DFT results

cerium-doped Hf₀.₅Zr₀.₅O₂, antipolar orthorhombic phase (Pbca), dopant concentration 12.5% of cation sites, epitaxially strained to the (111) plane of the polar phase at 0% biaxial strain, in its own lowest-energy orientation, single Hf₁₄Zr₁₄Ce₄O₆₄ SQS by r2SCAN+rVV10 → cell volume normalized per cation site 34.38 Å3, average in-plane normal stress, (σ1 + σ2)/2, tension positive 1.2 GPa
Mg-Zr co-doped wurtzite AlN with 16.7% Mg and 16.7% Zr on the cation sites, (0001)-oriented film at +3% epitaxial strain, biaxial, one Al₃₂Mg₈Zr₈N₄₈ special quasirandom structure, uniform switching through the hexagonal layered (h-BN-type) phase by r2SCAN+rVV10 → V/N_cation at the transition state 21.26 Å3, axial ratio c/a at the transition state 1.317, theoretical Eg (at the transition state) 1.04 eV
strontium-doped Hf₀.₅Zr₀.₅O₂ in the polar Pca2_1 phase, Sr on 3.12% of cation sites with compensating V_O on 1.56% of O sites, ε = +2% (biaxial), (001) film, Zr₁₆Hf₁₅SrO₆₃ SQS supercell, uniform P reversal, oxygen moving across the cation planes via a Pbcm structure by r2SCAN+rVV10 → V/N_cation at the transition state 33.62 Å3, theoretical Eg (at the transition state) 3.52 eV
magnesium-doped Hf₀.₅Zr₀.₅O₂ in the polar Pca2_1 phase, Mg on 6.25% of cation sites with compensating V_O on 3.12% of O sites, epitaxially strained to the (111) plane of the polar phase at -2% biaxial strain, in its own lowest-energy orientation, single Hf₁₅Zr₁₅Mg₂O₆₂ SQS by r2SCAN+rVV10 → cell volume normalized per cation site 32.77 Å3, average in-plane normal stress, (σ1 + σ2)/2, tension positive -7.3 GPa